| crystal | symmetry | system | method | remark | result |
|---|---|---|---|---|---|
| TiN(100) slab, initially bare, with H surface coverage of 2.8 atoms per square nanometre | - | reaction H(g) → H(surface), 0.71 nm² cell | rev-vdW-DF2//r²SCAN+rVV10 | not checked against measurements | mean reaction energy (from zero up to this coverage) -2.12 eV |
| β-gallium oxide | C2/m | Si-for-Ga substitution, charge +1, on the Ga site with 4 O at 1.84 to 1.87 Å | r²SCAN | such values missed their lab check, which had only other elements | initial-state Ga 2p binding-energy shift from the perfect crystal (mean over 2 atoms 3.0 Å from the defect's centre) 0.54 eV; initial-state Ga 2p binding-energy shift from the perfect crystal (one atom 3.3 Å from the defect's centre, the lower in value of 2 sorts there) 0.34 eV; initial-state Ga 2p binding-energy shift from the perfect crystal (mean over 4 atoms 3.3 Å from the defect's centre, the higher in value of 2 sorts there) 0.46 eV |
| isolated system of one neutral bromine atom and one neutral silver atom | - | lowest electronic state found, relative to the separate atoms | scalar-relativistic ωB97M-V | not checked against measurements | interaction energy (0.3 Å apart) 9965.1 eV; interaction energy (0.35 Å apart) 6719.2 eV; interaction energy (0.4 Å apart) 4762.1 eV; interaction energy (0.45 Å apart) 3369.1 eV; interaction energy (0.5 Å apart) 2407.4 eV; interaction energy (0.6 Å apart) 1335.0 eV |
| polar o-Hf0.5Zr0.5O2 with 3.12% of the cations replaced by Sr and 1.56% of the O sites left vacant as compensation | - | (111) film at +1% biaxial strain, one quasi-random Zr16Hf15SrO63 cell | r²SCAN+rVV10 | - | mean Born effective charge of Sr 2.64 e; mean Born effective charge of Hf 5.23 e; mean Born effective charge of Zr 5.29 e; mean Born effective charge of O -2.63 e |
| 4H-silicon carbide | - | complex formed by a H interstitial and the C self-interstitial, 4H polytype, charge 0, Cs symmetry, local vibrational mode: the 2nd highest of 7, a bend or wag of H across its bond to C | r²SCAN | - | isotope shift of the harmonic wavenumber (¹³C in place of ¹²C at the defect's C) -2.3 cm-1; isotope shift of the harmonic wavenumber (¹³C in place of ¹²C at a C 1.40 Å from the defect's C) -10.1 cm-1 |
| Ti2InN MAX phase | - | r2SCAN structure | r²SCAN | - | ballistic conductance per area (across the (0001) plane) 0.476 ×10¹⁵ S/m²; ballistic conductance per area (across the (10-10) plane) 0.415 ×10¹⁵ S/m²; ballistic conductance per area (across the (11-20) plane) 0.416 ×10¹⁵ S/m²; ballistic conductance per area (across the (10-11) plane) 0.423 ×10¹⁵ S/m² |
| aluminum | Fm-3m | in hydrostatic tension | r²SCAN | - | lowest phonon frequency (over a small supercell's wavevectors without the translations, negative if imaginary, at 10% mean linear strain) 1.52 THz |
| gaseous SiHMe2 | - | name: hydridodimethylsilicon | PBE0-D3(BJ)//ωB97X-D3(BJ) | this method's mean absolute error is over its lab check's limit | adiabatic electron affinity 0.81 eV |
| vacancy-compensated Zr-doped rocksalt Al0.75Sc0.25N (Zr on 18.8% and vacancies on 6.25% of all cation sites) | - | stress-free, one quasi-random Al24Sc12Zr9N48 cell | r²SCAN+rVV10 | this method missed its lab check | energy relative to the wurtzite phase 11.2 meV per formula unit |
| initially bare Cu(111), after adsorbing 13.7 O per nm² | - | 0.66 nm² cell | r²SCAN+rVV10 | a rebuilt layer, which a real surface needn't reach | mean Bader charge (added O bonded to 4 Cu, with at least one of those over 0.6 Å above it) -1.12 e; mean O-Cu bond length (added O bonded to 4 Cu, with at least one of those over 0.6 Å above it) 1.911 Å |
| gaseous CH2Br | - | name: bromomethyl radical | ωB97M-V without VV10//ωB97X-D3(BJ) | - | dipole moment 0.90 D |
| yttrium-doped GaN, hexagonal BN-like polymorph with planarity enforced, 33.3% cation-site doping | - | clamped to the wurtzite phase's (0001) plane at +1% biaxial strain, one quasi-random Ga32Y16N48 cell | r²SCAN+rVV10 | not checked against measurements | energy relative to the wurtzite film 289.8 meV per formula unit |